compound & case & functional & remark & gas-phase electronic component of the free-energy barrier at 25 °C [kJ mol⁻¹] & contribution of implicit solvation to the free energy of activation at 25 °C [kJ mol⁻¹] & zero-point vibrational energy (ZPVE) contribution to the Gibbs energy of activation at 25 °C [kJ mol⁻¹] & thermal enthalpy term ΔH‡_therm of the Gibbs energy of activation at 25 °C [kJ mol⁻¹] & entropic component of the activation free energy (−TΔS, 25 °C) [kJ mol⁻¹] \\
\hline
aqueous cleavage of the Hf-O bond of Hf(OH)3-OY(OH)2(H2O) (a cluster model of doped or mixed HfO2) by F⁻ & microsolvated by 3 extra waters, 1 mol/L etchant, metal binds the entering ligand first & ωB97M-V/SMD//B3LYP-D4 & this method missed its lab check; the metal has fewer neighbors than in many solids, so may react far more easily than its film; the metal may hold too few waters; ωB97M-V's barriers on metals are below measured ones; forms with a further bridge, which can be much lower, were left out & 90.4 & -20.8 & -11.2 & 3.3 & -8.8 \\
the aqueous cleavage of the Si-Si bond of SiF3-SiH2F (a cluster model of silicon) by F⁻ & 3 further explicit waters, etchant at 1 mol/L, associative path & ωB97M-V/SMD//B3LYP-D4 & this method missed its lab check; rough, as its top isn't a saddle & 76.3 & -2.1 & -3.2 & -5.0 & 10.7 \\